DFT results

compound & case & method & remark & result \\
\hline
amorphous Ga-Zn-O with Ga:Zn = 1:5 & metal with a share of the trapped electrons at an O vacancy holding one H (charge -1; with two electrons trapped on metals) & LAK ΔSCF on r²SCAN geometries & not checked against measurements; a learned potential made the glass; some sites may ionize in a larger cell; most sites are probably less stable than at charge +1 & 1σ of the Ga 2p CLS (N = 14 sites with Ga as that atom) 0.24 eV \\
amorphous indium gallium zinc oxide with an atomic ratio of In:Ga:Zn = 1:2:1 & nearest metal to an H on metal at an O vacancy holding one H (charge +1) & LAK ΔSCF on r²SCAN geometries & not checked against measurements; a learned potential made the glass; some sites include a lasting rearrangement of the glass & 1σ of the Ga 2p CLS (N = 18 sites with Ga as that atom) 0.19 eV; 1σ of the Zn 2p CLS (N = 4 sites with Zn as that atom) 0.35 eV \\
amorphous InGaZnO4 & metal with a share of the trapped electrons at an O vacancy holding one H (charge -1; with two electrons trapped on metals) & r²SCAN ΔSCF & not checked against measurements; a learned potential made the glass; some sites may ionize in a larger cell; some sites aren't minima in HSE06; some sites include a lasting rearrangement of the glass; most sites are probably less stable than at charge +1 & 1σ of the Ga 2p CLS (N = 36 sites with Ga as that atom) 0.27 eV \\
amorphous In-Ga-Zn oxide (In:Ga:Zn = 4:2:3) & nearest metal to an H on metal at an O vacancy holding one H (charge -1; with two electrons trapped on metals) & r²SCAN ΔSCF & not checked against measurements; a learned potential made the glass; some sites may ionize in a larger cell; some sites include a lasting rearrangement of the glass; most sites are probably less stable than at charge +1 & 1σ of the Ga 2p CLS (N = 8 sites with Ga as that atom) 0.27 eV \\
amorphous indium gallium zinc oxide with an atomic ratio of In:Ga:Zn = 2:3:1 & metal with a share of the trapped electrons at an O vacancy holding one H (charge -1; with two electrons trapped on metals) & HSE06 ΔSCF on r²SCAN geometries & not checked against measurements; a learned potential made the glass; some sites may ionize in a larger cell; some sites aren't minima in HSE06; some sites include a lasting rearrangement of the glass; most sites are probably less stable than at charge +1 & 1σ of the Ga 2p CLS (N = 24 sites with Ga as that atom) 0.31 eV; 1σ of the In 3d CLS (N = 26 sites with In as that atom) 0.27 eV \\